First-principles data

Q: What does r²SCAN+rVV10 give for a surface Si atom (bonded to 3 N, and to C of the adsorbate; 1.8 Å below the adsorbate-free surface's top heavy atom) beside reacted 3-hexyne (inserted into a surface Si-N bond) on amorphous Si3N4 with 4.3 NH2 and 4.3 NH per nm² (coverage 0.86 per nm²) (remark: one small patch, and a learned potential made the glass; the surface is metastable, as it has a lower form; other products may be lower)?
A: The d_min(Si–N) is 1.73 Å, the longest Si–N bond is 1.79 Å and the length of the Si-C bond to the adsorbed species is 1.85 Å.